Relaxed structures from a DFT study of Cr on Al's site at the 1/2⟨110⟩ 60° dislocation in Al (Fm-3m)

They can include metastable forms and reference structures, such as a clean host or a free molecule. Learned potentials proposed many of the starting structures, and made any amorphous part.

The defect in the dipole's cell (Al629Cr, net moment 0.8 μB), relaxed in PBEsol with the first 429 atoms held:
630
Lattice="43.3893 0 -0.7098 1.2841 27.7781 0.7352 0 0 8.5178" pbc="T T T"
Al 25.912 0.876 -0.267
Al 20.826 1.059 -0.305
Al 22.583 3.271 -0.233
Al 24.313 5.518 -0.17
Al 21.109 7.94 -0.125
Al 22.811 10.21 -0.08
Al 24.48 12.485 -0.044
Al 26.127 14.764 -0.018
Al 29.335 19.42 0.063
Al 27.115 21.808 0.186
Al 3.698 10.674 0.251
Al 32.484 21.824 0.323
Al 28.861 24.051 0.342
Al 23.665 24.211 0.286
Al 25.457 26.413 0.371
Al 30.59 26.328 0.469
Al 34.118 24.101 0.629
Al 2.873 1.386 0.794
Al 4.491 3.717 0.83
Al 37.713 21.954 0.808
Al 39.265 24.295 0.781
Al 44.328 24.488 0.819
Al 41.233 19.77 0.943
Al 42.745 22.14 0.854
Al 8.019 1.49 0.991
Al 23.372 0.953 1.127
Al 18.273 1.177 1.109
Al 13.153 1.408 1.09
Al 9.747 3.768 1.118
Al 6.125 5.994 1.135
Al 36.403 19.545 1.119
Al 25.104 3.194 1.203
Al 20.053 3.373 1.179
Al 14.944 3.61 1.175
Al 21.814 5.596 1.242
Al 16.768 5.804 1.251
Al 11.492 6.012 1.274
Al 23.559 7.853 1.292
Al 18.676 8.045 1.302
Al 13.914 8.303 1.338
Al 9.278 8.399 1.398
Al 20.391 10.314 1.353
Al 15.6 10.571 1.396
Al 22.07 12.585 1.393
Al 17.28 12.84 1.433
Al 23.725 14.857 1.426
Al 31.666 19.453 1.421
Al 10.841 10.766 1.463
Al 12.485 13.056 1.479
Al 18.94 15.113 1.468
Al 14.131 15.335 1.505
Al 9.285 15.421 1.545
Al 25.39 17.122 1.455
Al 20.624 17.385 1.509
Al 15.8 17.611 1.541
Al 27.021 19.411 1.516
Al 2.543 26.828 1.519
Al 4.59 8.361 1.597
Al 6.091 10.733 1.584
Al 7.673 13.087 1.55
Al 4.438 15.35 1.617
Al 1.169 17.57 1.647
Al 6.042 17.709 1.586
Al 10.927 17.733 1.557
Al 22.338 19.655 1.564
Al 2.744 19.945 1.594
Al 17.502 19.881 1.586
Al 12.593 20.028 1.586
Al 7.667 20.05 1.58
Al 29.827 21.796 1.633
Al 24.432 21.901 1.617
Al 19.306 22.127 1.638
Al 4.342 22.299 1.57
Al 14.298 22.302 1.631
Al 9.317 22.37 1.6
Al 5.97 24.639 1.578
Al 7.621 26.969 1.622
Al 2.851 12.971 1.67
Al 26.252 24.1 1.717
Al 21.102 24.333 1.704
Al 16.026 24.549 1.694
Al 10.992 24.67 1.651
Al 12.698 26.944 1.728
Al 28.019 26.343 1.823
Al 22.895 26.523 1.777
Al 17.784 26.762 1.766
Al 31.489 24.067 1.857
Al 35.144 21.873 2.079
Al 36.709 24.197 2.152
Al 41.802 24.394 2.223
Al 5.437 1.463 2.298
Al 43.678 19.864 2.326
Al 40.24 22.048 2.268
Al 7.12 3.751 2.441
Al 42.132 17.473 2.403
Al 38.805 19.665 2.425
Al 20.826 1.059 2.534
Al 15.714 1.298 2.523
Al 10.59 1.477 2.476
Al 25.912 0.876 2.572
Al 22.583 3.271 2.606
Al 17.508 3.488 2.596
Al 12.357 3.721 2.583
Al 24.312 5.518 2.669
Al 19.304 5.694 2.663
Al 14.176 5.92 2.684
Al 8.78 6.023 2.666
Al 21.109 7.94 2.714
Al 16.274 8.166 2.736
Al 34.022 19.457 2.706
Al 11.592 8.408 2.785
Al 22.811 10.21 2.76
Al 17.988 10.436 2.791
Al 13.221 10.698 2.846
Al 24.48 12.485 2.796
Al 19.672 12.708 2.832
Al 26.127 14.764 2.822
Al 27.771 17.053 2.838
Al 6.946 8.365 2.88
Al 8.466 10.761 2.934
Al 14.886 12.964 2.875
Al 10.078 13.096 2.929
Al 21.332 14.981 2.868
Al 16.541 15.235 2.907
Al 11.711 15.399 2.942
Al 23.012 17.25 2.905
Al 18.22 17.507 2.947
Al 29.335 19.42 2.902
Al 5.264 13.044 3.023
Al 6.861 15.402 2.995
Al 3.602 17.651 3.031
Al 8.484 17.739 2.988
Al 13.367 17.689 2.969
Al 24.698 19.518 2.963
Al 19.935 19.776 2.998
Al 5.204 20.01 3.003
Al 15.051 19.967 3.008
Al 10.131 20.057 3.002
Al 27.115 21.808 3.026
Al 1.852 22.226 2.984
Al 6.83 22.35 3.002
Al 11.806 22.353 3.037
Al 3.457 24.572 2.968
Al 8.481 24.676 3.034
Al 5.082 26.911 2.983
Al 3.698 10.674 3.091
Al 2.017 15.271 3.087
Al 21.842 22.017 3.05
Al 16.796 22.224 3.058
Al 23.665 24.211 3.125
Al 18.557 24.448 3.121
Al 13.506 24.626 3.097
Al 10.161 26.978 3.105
Al 32.484 21.824 3.162
Al 28.861 24.051 3.181
Al 25.457 26.413 3.21
Al 20.337 26.644 3.191
Al 15.237 26.868 3.173
Al 30.59 26.328 3.308
Al 34.118 24.101 3.468
Al 2.873 1.386 3.633
Al 37.713 21.954 3.647
Al 39.265 24.295 3.62
Al 4.491 3.717 3.669
Al 42.745 22.14 3.694
Al 44.328 24.488 3.658
Al 8.019 1.49 3.83
Al 41.233 19.77 3.782
Al 18.273 1.177 3.948
Al 13.153 1.408 3.929
Al 23.372 0.953 3.966
Al 25.104 3.194 4.042
Al 20.053 3.373 4.018
Al 14.944 3.61 4.014
Al 9.747 3.768 3.958
Al 6.125 5.994 3.974
Al 36.403 19.545 3.958
Al 21.814 5.596 4.082
Al 16.768 5.804 4.09
Al 11.492 6.012 4.114
Al 23.559 7.853 4.131
Al 18.676 8.045 4.142
Al 13.914 8.303 4.177
Al 9.278 8.399 4.238
Al 20.391 10.314 4.192
Al 15.6 10.571 4.235
Al 22.07 12.585 4.233
Al 10.841 10.766 4.302
Al 17.28 12.84 4.272
Al 12.485 13.056 4.318
Al 23.725 14.857 4.265
Al 18.94 15.113 4.308
Al 14.131 15.335 4.344
Al 25.39 17.122 4.294
Al 20.624 17.385 4.349
Al 31.666 19.453 4.26
Al 4.59 8.361 4.436
Al 6.091 10.733 4.423
Al 7.673 13.087 4.389
Al 9.285 15.421 4.384
Al 15.8 17.611 4.38
Al 6.042 17.709 4.425
Al 10.927 17.733 4.397
Al 27.021 19.411 4.355
Al 22.338 19.655 4.403
Al 2.744 19.945 4.433
Al 17.502 19.881 4.426
Al 12.593 20.028 4.425
Al 7.667 20.05 4.419
Al 4.342 22.299 4.409
Al 9.317 22.37 4.44
Al 5.97 24.639 4.417
Al 2.543 26.828 4.358
Al 2.851 12.971 4.509
Al 4.438 15.35 4.456
Al 1.169 17.57 4.487
Al 29.827 21.796 4.472
Al 24.432 21.901 4.456
Al 19.306 22.127 4.477
Al 14.298 22.302 4.47
Al 21.102 24.333 4.543
Al 16.026 24.549 4.533
Al 10.992 24.67 4.49
Al 7.621 26.969 4.461
Al 26.252 24.1 4.556
Al 22.895 26.523 4.617
Al 17.784 26.762 4.605
Al 12.698 26.944 4.567
Al 31.489 24.067 4.696
Al 28.019 26.343 4.662
Al 35.144 21.873 4.918
Al 36.709 24.197 4.991
Al 5.437 1.463 5.137
Al 40.24 22.048 5.107
Al 41.802 24.394 5.062
Al 42.132 17.473 5.243
Al 43.678 19.864 5.165
Al 10.59 1.477 5.316
Al 7.12 3.751 5.281
Al 38.805 19.665 5.265
Al 25.912 0.876 5.411
Al 20.826 1.059 5.374
Al 15.714 1.298 5.362
Al 22.583 3.271 5.445
Al 17.508 3.488 5.436
Al 12.357 3.721 5.422
Al 24.312 5.518 5.508
Al 19.304 5.694 5.502
Al 14.176 5.92 5.523
Al 8.78 6.023 5.506
Al 34.022 19.457 5.545
Al 21.109 7.94 5.553
Al 16.274 8.166 5.576
Al 11.592 8.408 5.624
Al 22.811 10.21 5.599
Al 17.988 10.436 5.63
Al 24.48 12.485 5.635
Al 6.946 8.365 5.72
Al 13.221 10.698 5.685
Al 19.672 12.708 5.671
Al 14.886 12.964 5.714
Al 26.127 14.764 5.661
Al 21.332 14.981 5.707
Al 16.541 15.235 5.746
Al 27.771 17.053 5.677
Al 23.012 17.25 5.744
Al 29.335 19.42 5.742
Al 8.466 10.761 5.773
Al 10.078 13.096 5.768
Al 6.861 15.402 5.835
Al 11.711 15.399 5.781
Al 18.22 17.507 5.787
Al 8.484 17.739 5.827
Al 13.367 17.689 5.809
Al 24.698 19.518 5.802
Al 19.935 19.776 5.837
Al 5.204 20.01 5.842
Al 15.051 19.967 5.847
Al 10.131 20.057 5.841
Al 1.852 22.226 5.823
Al 6.83 22.35 5.841
Al 3.457 24.572 5.807
Al 5.082 26.911 5.823
Al 3.698 10.674 5.93
Al 5.264 13.044 5.863
Al 2.017 15.271 5.926
Al 3.602 17.651 5.871
Al 27.115 21.808 5.865
Al 21.842 22.017 5.889
Al 16.796 22.224 5.897
Al 11.806 22.353 5.877
Al 13.506 24.626 5.936
Al 8.481 24.676 5.873
Al 10.161 26.978 5.945
Al 32.484 21.824 6.002
Al 28.861 24.051 6.02
Al 23.665 24.211 5.965
Al 18.557 24.448 5.96
Al 25.457 26.413 6.049
Al 20.337 26.644 6.031
Al 15.237 26.868 6.012
Al 30.59 26.328 6.147
Al 34.118 24.101 6.307
Al 2.873 1.386 6.472
Al 4.491 3.717 6.508
Al 37.713 21.954 6.486
Al 42.745 22.14 6.533
Al 39.265 24.295 6.459
Al 44.328 24.488 6.497
Al 41.233 19.77 6.622
Al 8.019 1.49 6.669
Al 23.372 0.953 6.806
Al 18.273 1.177 6.787
Al 13.153 1.408 6.769
Al 9.747 3.768 6.797
Al 6.125 5.994 6.814
Al 36.403 19.545 6.797
Al 25.104 3.194 6.882
Al 20.053 3.373 6.858
Al 14.944 3.61 6.853
Al 21.814 5.596 6.921
Al 16.768 5.804 6.929
Al 11.493 6.012 6.953
Al 23.559 7.853 6.971
Al 18.676 8.045 6.981
Al 13.914 8.303 7.016
Al 20.391 10.314 7.032
Al 9.278 8.399 7.077
Al 15.6 10.571 7.074
Al 10.841 10.766 7.142
Al 22.07 12.585 7.072
Al 17.28 12.84 7.112
Al 23.725 14.857 7.105
Al 18.94 15.113 7.147
Al 25.39 17.122 7.134
Al 31.666 19.453 7.1
Al 7.673 13.087 7.228
Al 12.485 13.056 7.157
Al 14.131 15.335 7.183
Al 9.285 15.421 7.223
Al 20.624 17.385 7.188
Al 15.8 17.611 7.219
Al 10.927 17.733 7.236
Al 27.021 19.411 7.194
Al 22.338 19.655 7.243
Al 4.342 22.299 7.248
Al 2.543 26.828 7.197
Al 4.59 8.361 7.275
Al 6.091 10.733 7.262
Al 2.851 12.971 7.348
Al 4.438 15.35 7.295
Al 1.169 17.57 7.326
Al 6.042 17.709 7.265
Al 2.744 19.945 7.273
Al 17.502 19.881 7.265
Al 12.593 20.028 7.264
Al 7.667 20.05 7.258
Al 29.827 21.796 7.312
Al 24.432 21.901 7.295
Al 19.306 22.127 7.316
Al 14.298 22.302 7.31
Al 9.317 22.37 7.279
Al 5.97 24.639 7.256
Al 10.992 24.67 7.33
Al 7.621 26.969 7.301
Al 26.252 24.1 7.396
Al 21.102 24.333 7.382
Al 16.026 24.549 7.372
Al 17.784 26.762 7.445
Al 12.698 26.944 7.406
Al 31.489 24.067 7.536
Al 28.019 26.343 7.502
Al 22.895 26.523 7.456
Al 35.144 21.873 7.758
Al 36.709 24.197 7.831
Al 40.24 22.048 7.947
Al 41.802 24.394 7.901
Al 5.437 1.463 7.977
Al 43.678 19.864 8.005
Al 7.12 3.751 8.12
Al 42.132 17.473 8.082
Al 38.805 19.665 8.104
Al 15.714 1.298 8.202
Al 10.59 1.477 8.155
Al 17.508 3.488 8.275
Al 12.357 3.721 8.262
Al 19.304 5.694 8.341
Al 8.78 6.023 8.345
Al 14.176 5.92 8.362
Al 16.274 8.166 8.415
Al 34.022 19.457 8.385
Al 11.592 8.408 8.464
Al 17.988 10.436 8.47
Al 13.221 10.698 8.524
Al 19.672 12.708 8.511
Al 21.332 14.981 8.546
Al 27.771 17.053 8.516
Al 6.946 8.365 8.559
Al 8.466 10.761 8.613
Al 14.886 12.964 8.553
Al 10.078 13.096 8.607
Al 16.541 15.235 8.586
Al 11.711 15.399 8.621
Al 23.012 17.25 8.583
Al 18.22 17.507 8.626
Al 13.367 17.689 8.648
Al 24.698 19.518 8.641
Al 3.457 24.572 8.647
Al 5.264 13.044 8.702
Al 6.861 15.402 8.674
Al 3.602 17.651 8.71
Al 8.484 17.739 8.667
Al 19.935 19.776 8.677
Al 5.204 20.01 8.681
Al 15.051 19.967 8.687
Al 10.131 20.057 8.68
Al 21.842 22.017 8.728
Al 1.852 22.226 8.663
Al 16.796 22.224 8.737
Al 6.83 22.35 8.681
Al 11.806 22.353 8.716
Al 8.481 24.676 8.713
Al 5.082 26.911 8.662
Al 2.017 15.271 8.766
Al 18.557 24.448 8.8
Al 13.506 24.626 8.776
Al 10.161 26.978 8.784
Al 20.337 26.644 8.87
Al 15.237 26.868 8.852
Al 42.272 10.447 -0.294
Al 39.011 12.649 -0.258
Al 30.99 0.852 -0.166
Al 27.619 3.151 -0.191
Al 35.869 7.872 -0.229
Al 40.738 8.043 -0.196
Al 37.452 10.26 -0.167
Al 34.181 12.44 -0.162
Al 36.068 0.996 -0.065
Al 32.636 3.175 -0.124
Al 37.659 3.353 -0.074
Al 29.301 5.453 -0.146
Al 34.255 5.504 -0.103
Al 39.21 5.699 -0.116
Al 26.025 7.792 -0.126
Al 30.969 7.774 -0.127
Al 27.691 10.083 -0.095
Al 32.605 10.083 -0.14
Al 29.33 12.395 -0.084
Al 30.945 14.726 -0.087
Al 41.147 1.192 0
Al 42.726 3.524 -0.031
Al 2.204 8.271 0.344
Al 0.888 5.866 0.652
Al 35.739 26.432 0.666
Al 40.84 26.637 0.753
Al 42.99 15.17 1.013
Al 39.717 17.363 1.043
Al 41.419 12.751 1.098
Al 38.167 14.944 1.147
Al 28.45 0.844 1.195
Al 43.177 8.15 1.165
Al 39.871 10.346 1.195
Al 36.594 12.55 1.219
Al 34.916 17.134 1.21
Al 33.529 0.908 1.313
Al 30.132 3.149 1.265
Al 35.147 3.238 1.325
Al 26.815 5.469 1.262
Al 31.776 5.467 1.292
Al 36.717 5.629 1.306
Al 41.738 5.771 1.322
Al 28.5 7.764 1.297
Al 33.458 7.792 1.291
Al 38.27 7.969 1.264
Al 25.246 10.131 1.331
Al 30.147 10.078 1.31
Al 35.042 10.125 1.267
Al 31.761 12.4 1.303
Al 33.355 14.754 1.277
Al 38.599 1.103 1.389
Al 40.18 3.439 1.368
Al 26.902 12.419 1.358
Al 28.536 14.722 1.371
Al 30.147 17.056 1.366
Al 1.292 10.566 1.763
Al 33.174 26.358 2.001
Al 1.899 3.621 2.146
Al 38.293 26.535 2.14
Al 0.313 1.29 2.16
Al 3.46 5.945 2.215
Al 43.39 26.733 2.198
Al 43.83 12.867 2.448
Al 40.578 15.059 2.499
Al 37.313 17.246 2.538
Al 27.618 3.151 2.648
Al 37.451 10.261 2.643
Al 42.278 10.448 2.553
Al 39.011 12.65 2.586
Al 35.76 14.838 2.638
Al 30.989 0.853 2.678
Al 32.633 3.174 2.719
Al 29.302 5.453 2.702
Al 34.254 5.503 2.707
Al 39.215 5.701 2.743
Al 26.024 7.792 2.713
Al 30.969 7.773 2.721
Al 40.743 8.043 2.65
Al 27.691 10.083 2.739
Al 32.604 10.085 2.722
Al 34.18 12.442 2.688
Al 30.945 14.727 2.747
Al 32.525 17.079 2.715
Al 36.069 1 2.783
Al 41.144 1.192 2.832
Al 37.659 3.357 2.774
Al 42.727 3.524 2.806
Al 35.867 7.866 2.791
Al 29.329 12.397 2.754
Al 2.203 8.271 3.183
Al 0.886 5.867 3.485
Al 35.74 26.434 3.506
Al 40.839 26.635 3.593
Al 41.419 12.747 3.94
Al 42.988 15.166 3.855
Al 39.715 17.359 3.885
Al 28.454 0.847 4.035
Al 43.182 8.154 4.006
Al 39.832 10.323 4.037
Al 38.163 14.942 3.988
Al 30.134 3.154 4.107
Al 26.809 5.467 4.104
Al 31.826 5.489 4.138
Al 28.495 7.761 4.138
Al 38.245 7.944 4.146
Al 30.125 10.085 4.147
Al 31.745 12.417 4.141
Al 36.59 12.498 4.065
Al 33.354 14.763 4.117
Al 34.915 17.139 4.052
Al 33.538 0.915 4.157
Al 38.597 1.099 4.23
Al 35.155 3.286 4.168
Al 40.2 3.422 4.202
Al 36.733 5.663 4.192
Al 41.76 5.767 4.158
Al 33.492 7.815 4.176
Al 25.246 10.131 4.17
Al 35.032 10.087 4.152
Al 26.902 12.418 4.197
Al 28.536 14.724 4.21
Al 30.148 17.056 4.205
Al 1.295 10.569 4.605
Al 33.179 26.361 4.84
Al 0.311 1.287 4.997
Al 1.896 3.623 4.985
Al 38.293 26.535 4.98
Al 43.387 26.735 5.037
Al 3.462 5.944 5.054
Al 43.83 12.864 5.289
Al 40.575 15.051 5.337
Al 42.258 10.441 5.388
Al 39.002 12.634 5.421
Al 37.31 17.245 5.379
Al 30.997 0.86 5.515
Al 27.619 3.155 5.488
Al 29.325 5.462 5.538
Cr 35.876 7.864 5.535
Al 40.731 8.036 5.485
Al 37.391 10.159 5.5
Al 34.176 12.425 5.521
Al 35.76 14.815 5.472
Al 36.068 1.018 5.618
Al 32.652 3.196 5.556
Al 37.665 3.367 5.609
Al 42.739 3.518 5.646
Al 34.337 5.6 5.561
Al 39.285 5.657 5.575
Al 26.02 7.793 5.553
Al 30.987 7.784 5.557
Al 27.69 10.084 5.582
Al 32.542 10.129 5.552
Al 29.32 12.403 5.595
Al 30.944 14.727 5.588
Al 32.522 17.084 5.555
Al 41.146 1.191 5.675
Al 2.206 8.271 6.022
Al 0.887 5.868 6.327
Al 35.743 26.436 6.344
Al 40.84 26.633 6.432
Al 42.988 15.167 6.692
Al 39.715 17.359 6.723
Al 43.18 8.154 6.842
Al 41.418 12.746 6.775
Al 38.163 14.942 6.822
Al 28.454 0.848 6.872
Al 30.135 3.155 6.94
Al 26.809 5.466 6.938
Al 36.729 5.664 6.939
Al 33.493 7.815 6.924
Al 38.242 7.946 6.899
Al 35.035 10.085 6.898
Al 39.829 10.326 6.868
Al 36.592 12.498 6.892
Al 34.916 17.138 6.887
Al 33.538 0.914 6.989
Al 35.157 3.286 6.999
Al 40.198 3.425 7.05
Al 31.828 5.492 6.967
Al 41.759 5.766 7.003
Al 28.495 7.761 6.974
Al 25.246 10.131 7.01
Al 30.126 10.084 6.992
Al 26.902 12.419 7.037
Al 31.746 12.417 6.985
Al 33.356 14.763 6.953
Al 30.147 17.056 7.046
Al 38.599 1.098 7.067
Al 28.536 14.723 7.051
Al 1.293 10.569 7.44
Al 33.176 26.36 7.677
Al 0.312 1.289 7.839
Al 1.896 3.623 7.825
Al 38.292 26.533 7.815
Al 3.463 5.944 7.894
Al 43.387 26.733 7.877
Al 43.829 12.867 8.128
Al 40.577 15.057 8.174
Al 37.313 17.246 8.218
Al 35.761 14.837 8.306
Al 32.525 17.079 8.394

The defect in the perfect supercell (Al242Cr, net moment 0.6 μB), relaxed in PBEsol with the first 39 atoms held:
243
Lattice="22.1298 0 1.4196 12.2943 20.8642 1.4196 0 0 8.5178" pbc="T T T"
Al 7.377 6.955 1.42
Al 9.016 9.273 1.42
Al 8.196 4.637 2.839
Al 9.836 6.955 2.839
Al 6.557 9.273 2.839
Al 11.475 9.273 2.839
Al 18.032 11.591 2.839
Al 22.949 11.591 2.839
Al 19.671 13.91 2.839
Al 21.31 16.228 2.839
Al 7.377 6.955 4.259
Al 9.016 9.273 4.259
Al 20.491 11.591 4.259
Al 25.408 11.591 4.259
Al 22.13 13.91 4.259
Al 8.196 4.637 5.679
Al 9.836 6.955 5.679
Al 6.557 9.273 5.679
Al 11.475 9.273 5.679
Al 18.032 11.591 5.679
Al 22.949 11.591 5.679
Al 19.671 13.91 5.679
Al 21.31 16.228 5.679
Al 7.377 6.955 7.098
Al 9.016 9.273 7.098
Al 20.491 11.591 7.098
Al 25.408 11.591 7.098
Al 22.13 13.91 7.098
Al 8.196 4.637 8.518
Al 9.836 6.955 8.518
Al 6.557 9.273 8.518
Al 11.475 9.273 8.518
Al 18.032 11.591 8.518
Al 22.949 11.591 8.518
Al 19.671 13.91 8.518
Al 21.31 16.228 8.518
Al 20.491 11.591 9.937
Al 25.408 11.591 9.937
Al 22.13 13.91 9.937
Al 2.427 0.005 1.417
Al 7.372 0.002 1.42
Al 18.885 2.235 1.38
Al 4.086 2.322 1.417
Al 9.015 2.317 1.421
Al 13.933 2.319 1.421
Al 5.733 4.636 1.421
Al 10.656 4.632 1.419
Al 15.572 4.635 1.423
Al 17.222 6.94 1.417
Al 12.298 6.954 1.42
Al 13.936 9.274 1.419
Al 10.648 11.599 1.419
Al 15.571 11.591 1.42
Al 12.283 13.925 1.418
Al 13.933 16.23 1.424
Al 19.673 0.002 2.747
Al 4.895 0.005 2.84
Al 9.842 0 2.839
Al 1.64 2.332 2.84
Al 6.548 2.321 2.84
Al 11.483 2.313 2.842
Al 16.437 2.288 2.831
Al 3.275 4.638 2.841
Al 13.122 4.633 2.841
Al 18.043 4.604 2.838
Al 22.957 4.642 2.837
Al 14.76 6.948 2.842
Al 19.676 6.942 2.836
Al 4.916 6.954 2.84
Al 24.588 6.954 2.837
Al 16.397 9.267 2.84
Al 21.314 9.27 2.84
Al 26.229 9.27 2.84
Al 8.193 11.594 2.84
Al 13.109 11.597 2.84
Al 27.868 11.594 2.837
Al 9.831 13.924 2.834
Al 14.746 13.917 2.843
Al 24.595 13.911 2.839
Al 29.51 13.917 2.834
Al 16.386 16.235 2.84
Al 26.235 16.235 2.835
Al 11.461 16.259 2.837
Al 31.143 16.275 2.836
Al 22.954 18.545 2.838
Al 13.07 18.578 2.832
Al 18.023 18.552 2.841
Al 27.912 18.558 2.835
Al 32.752 18.631 2.8
Al 24.605 20.858 2.836
Al 29.596 20.86 2.795
Al 21.326 2.338 2.857
Al 2.426 0.006 4.265
Al 7.37 0 4.259
Al 22.07 0.026 4.26
Al 4.085 2.321 4.265
Al 9.013 2.319 4.26
Al 13.96 2.314 4.259
Al 18.896 2.272 4.26
Al 5.733 4.639 4.259
Al 10.66 4.633 4.261
Al 15.587 4.616 4.259
Al 20.497 4.64 4.259
Al 12.296 6.95 4.259
Al 17.224 6.931 4.259
Al 22.13 6.952 4.26
Al 13.934 9.271 4.259
Al 18.856 9.264 4.259
Al 23.774 9.274 4.258
Al 10.651 11.6 4.259
Al 15.573 11.593 4.259
Al 12.283 13.933 4.259
Al 17.211 13.914 4.259
Al 27.046 13.91 4.254
Al 13.919 16.248 4.26
Al 18.846 16.232 4.257
Al 23.774 16.226 4.259
Al 28.68 16.222 4.253
Al 20.494 18.546 4.258
Al 25.422 18.543 4.253
Al 30.309 18.527 4.275
Al 15.546 18.551 4.26
Al 27.08 20.858 4.253
Al 4.902 0.006 5.682
Al 9.841 -0.002 5.678
Al 1.595 2.306 5.683
Al 6.552 2.319 5.68
Al 11.483 2.312 5.677
Al 16.437 2.286 5.687
Al 21.327 2.336 5.663
Al 3.271 4.629 5.683
Al 13.121 4.629 5.678
Al 18.045 4.605 5.681
Al 22.956 4.641 5.684
Al 14.761 6.947 5.675
Al 19.675 6.94 5.684
Al 4.912 6.953 5.679
Al 24.59 6.954 5.683
Al 16.398 9.267 5.678
Al 21.314 9.269 5.678
Al 26.23 9.273 5.678
Al 8.192 11.594 5.678
Al 13.11 11.597 5.678
Al 27.862 11.59 5.68
Al 9.83 13.922 5.682
Al 14.746 13.916 5.676
Al 24.591 13.909 5.679
Al 29.506 13.912 5.677
Al 16.385 16.232 5.677
Al 26.232 16.226 5.677
Al 31.139 16.224 5.678
Al 11.463 16.26 5.681
Al 22.958 18.544 5.678
Al 27.867 18.532 5.678
Al 13.069 18.575 5.688
Al 18.023 18.552 5.676
Al 32.74 18.592 5.679
Al 29.566 20.837 5.678
Al 24.611 20.859 5.678
Al 19.669 -0.002 5.772
Al 7.375 0.001 7.098
Al 22.039 0.004 7.144
Al 18.884 2.233 7.139
Al 4.066 2.309 7.098
Al 9.019 2.317 7.098
Al 13.935 2.318 7.096
Al 5.734 4.631 7.099
Al 10.656 4.632 7.098
Al 15.573 4.633 7.095
Al 20.494 4.589 7.102
Al 17.224 6.939 7.1
Al 22.126 6.947 7.103
Al 12.297 6.953 7.097
Al 13.936 9.273 7.098
Al 18.859 9.265 7.099
Al 23.768 9.27 7.101
Al 10.649 11.596 7.1
Al 15.571 11.59 7.099
Al 12.284 13.924 7.101
Al 17.209 13.91 7.098
Al 27.048 13.91 7.101
Al 13.934 16.229 7.095
Al 18.85 16.232 7.099
Al 23.774 16.229 7.097
Al 28.679 16.221 7.1
Al 15.573 18.545 7.097
Al 20.491 18.548 7.097
Al 25.421 18.543 7.101
Al 30.31 18.526 7.082
Al 27.079 20.859 7.102
Al 4.901 0.005 8.517
Al 9.837 -0.001 8.518
Al 14.798 0.006 8.516
Cr 19.671 0 8.519
Al 21.252 2.235 8.519
Al 1.596 2.304 8.516
Al 6.553 2.319 8.516
Al 11.481 2.312 8.518
Al 16.365 2.331 8.518
Al 3.27 4.629 8.516
Al 13.108 4.638 8.516
Al 18.037 4.59 8.518
Al 22.942 4.622 8.519
Al 4.912 6.95 8.519
Al 14.762 6.947 8.517
Al 19.677 6.922 8.517
Al 24.582 6.947 8.52
Al 16.395 9.269 8.518
Al 21.309 9.268 8.519
Al 26.227 9.271 8.52
Al 8.198 11.596 8.517
Al 13.111 11.596 8.518
Al 27.868 11.595 8.518
Al 9.83 13.942 8.518
Al 14.745 13.917 8.518
Al 24.595 13.913 8.517
Al 29.51 13.918 8.52
Al 16.399 16.226 8.519
Al 26.236 16.235 8.519
Al 11.47 16.274 8.518
Al 31.141 16.273 8.519
Al 13.141 18.534 8.519
Al 22.953 18.546 8.52
Al 18.026 18.552 8.517
Al 27.91 18.56 8.519
Al 14.708 20.858 8.52
Al 24.605 20.859 8.519
Al 32.751 18.63 8.559
Al 29.594 20.859 8.563
Al 22.043 0.005 9.893
Al 20.494 4.59 9.936
Al 22.126 6.946 9.935
Al 18.858 9.268 9.935
Al 23.768 9.268 9.938
Al 17.209 13.911 9.938
Al 27.053 13.916 9.935
Al 18.851 16.233 9.938
Al 23.773 16.233 9.936
Al 28.694 16.241 9.936
Al 15.571 18.546 9.94
Al 20.487 18.548 9.937
Al 25.44 18.555 9.937
Al 30.384 18.629 9.937
